ordered AlP$_{0.875}$Sb$_{0.125}$ (R3m) by GGA-PBE => formation energy -0.53 eV atom⁻¹
Cd3PAs (P-6m2) by PBE+D3 => formation energy 0.01 eV atom⁻¹
AlMn$_{3}$ (I4/mmm), +2% biaxial strain in the (001) plane, other dimensions held by GGA-PBEsol => total magnetic moment per atom 0.36 μB per atom
Ga3AlAs4 (P3m1), +0.75% uniaxial strain along [0001] by GGA-PBEsol => ΔE vs. the undeformed cell 0.549 meV atom⁻¹, σ (uniaxial, tension positive) 1.030 GPa
iron diiodide, sheet, -2.4% biaxial strain in its plane by GGA-PBE => workfunction 4.86 eV
BaMgSi (P4/nmm) by PET-OMAD-S (machine-learned potential) => elastic tensor component C$_{44}$ 17.28 GPa, Hill-averaged Poisson ratio 0.214, polycrystalline P-wave velocity 4.076 km/s, polycrystalline shear wave velocity 2.459 km/s, Debye temperature derived from elastic moduli 268.7 K
Ni$_{6}$SbTe$_{2}$ (I4mm) by GGA-PBE => near-Fermi-level density of states (DOS, window half-width ≈ 0.2 eV) 0.711 states/eV per atom
fcc copper by DFT-LDA => near-Fermi-level density of states (DOS, window half-width ≈ 0.4 eV) 0.316 states/eV per atom